At the r2SCAN with hybrid band edges level, Si₀.₈Ta₀.₂O₁.₈N₀.₂/4H-SiC (remark: a learned potential made the glass) shows a valence band offset (hole barrier) of 2.204 eV.

According to r2SCAN with HSE06 band edges, an InOs electrode on zirconia (remark: a learned potential made the glass; doubtful) has a Schottky barrier Φ_p of 3.925 eV.

According to r2SCAN with HSE06 band edges, a Be₃W electrode on alumina (remark: a learned potential made the glass; doubtful) has a Schottky barrier Φ_p of 4.518 eV.

According to r2SCAN with HSE06 band edges, a crystalline AlMo electrode on zirconia, with 4.5 interfacial O atoms per nm² (remark: a learned potential made the glass; doubtful) has a Schottky barrier Φ_p of 4.115 eV.

At the r2SCAN with HSE06 band edges level, Ni3Al on amorphous SiO2 (remark: a learned potential made the glass; doubtful) shows a Schottky barrier Φ_p of 4.858 eV.

According to r2SCAN with HSE06 band edges, a crystalline Zr₃TaC₄ electrode on hafnium oxide, with 4.5 interfacial O atoms per nm² (remark: a learned potential made the glass; doubtful) has a Schottky barrier Φ_p of 4.392 eV.

According to r2SCAN with HSE06 band edges, a crystalline Pt₃Al electrode on alumina (remark: a learned potential made the glass; doubtful) has a Schottky barrier Φ_p of 3.562 eV.

According to r2SCAN with HSE06 band edges, Hf3Pt on amorphous SiO2 (remark: a learned potential made the glass; doubtful) has a Schottky barrier Φ_p of 5.535 eV.

At the r2SCAN with HSE06 band edges level, a crystalline Rh₃Ir electrode on hafnium oxide, with 7 interfacial O atoms per nm² (remark: a learned potential made the glass; doubtful) shows a Schottky barrier Φ_p of 1.916 eV.

According to r2SCAN with HSE06 band edges, a V₃Ta electrode on alumina (remark: a learned potential made the glass; doubtful) has a Schottky barrier Φ_p of 4.574 eV.

According to r2SCAN with HSE06 band edges, a RhZr electrode on alumina (remark: a learned potential made the glass; doubtful) has a Schottky barrier Φ_p of 4.554 eV.

At the r2SCAN with HSE06 band edges level, a crystalline ScTaN₂ electrode on hafnium oxide (remark: a learned potential made the glass; doubtful) shows a Schottky barrier Φ_p of 4.472 eV.

At the r2SCAN with hybrid band edges level, La₀.₇Sc₀.₃O₁.₀₉N₀.₂₇/4H-SiC (remark: a learned potential made the glass) shows a valence band offset (hole barrier) of 0.561 eV.

At the r2SCAN with hybrid band edges level, amorphous Hf0.6Si0.4O2 on 4H-SiC (remark: a learned potential made the glass) shows a valence band offset (hole barrier) of 2.457 eV.

According to r2SCAN with hybrid band edges, amorphous Ti0.8Si0.2O1.71N0.19 on 4H-SiC (remark: a learned potential made the glass) has a valence band offset (hole barrier) of 1.751 eV.

At the r2SCAN with HSE06 band edges level, crystalline NiW on amorphous Al2O3 with 7 O/nm² between them (remark: a learned potential made the glass; doubtful) shows a Schottky barrier Φ_p of 3.463 eV.